DFT results

| formula | functional | remark | log10 of the bimolecular rate constant in cm³/(molecule·s) at 100 °C (high-pressure limit) | log10 of the bimolecular rate constant in cm³/(molecule·s) at 200 °C (high-pressure limit) | log10 of the bimolecular rate constant in cm³/(molecule·s) at 300 °C (high-pressure limit) | log10 of the bimolecular rate constant in cm³/(molecule·s) at 400 °C (high-pressure limit) |
|---|---|---|---|---|---|---|
| homogeneous gas-phase protolytic reaction between Ru(NH2)Cl3 and NH3 producing Ru(NH2)2Cl2 and HCl | transition-state theory with Eckart tunneling on r²SCAN-D4//ωB97X-D3(BJ) | the same calculation in ωB97M-V missed its lab check on rates; the pair may be trapped as a complex | -14.3 | -14.2 | -14.1 | -14.0 |
| bimolecular gas-phase exchange Ta(CH3O)2(CH3)3 + Al(CH3)3 → Ta(CH3O)(CH3)4 + Al(CH3O)(CH3)2 | transition-state theory with Eckart tunneling on PBE0-D3(BJ)//ωB97X-D3(BJ) | not checked against measurements | -18.3 | -17.4 | -16.8 | -16.4 |
| homogeneous gas-phase protolytic reaction between B(CH3)3 and CH3CH2OH producing B(CH3)2(OCH2CH3) and CH4 | transition-state theory with Eckart tunneling on PBE0-D3(BJ)//ωB97X-D3(BJ) | the same calculation in ωB97M-V missed its lab check on rates | -24.8 | -22.8 | -21.4 | -20.4 |
| SiCl4 + SiHCl → SiHCl2SiCl3 (insertion, gas phase) | transition-state theory with Eckart tunneling on PW6B95-D3(BJ)//ωB97X-D3(BJ) | the same calculation in ωB97M-V missed its lab check on rates; may be far slower at low pressure | -15.1 | -14.9 | -14.7 | -14.6 |